Computed values

formula, case, method, Si–Si distance to the leaving group [angstrom], magnitude of the imaginary wavenumber [cm⁻¹]
"second transition state in the aqueous cleavage of the Si-Si bond of SiH(OH)-Si on an edge of a ten-atom cage cut from silicon and capped with H, as on a (100) face (a cluster model of silicon) by water", "3 further explicit waters, in pure water, direct path with no adduct; at this point: 2 H transfers", B3LYP-D4/C-PCM, 4.163, 1080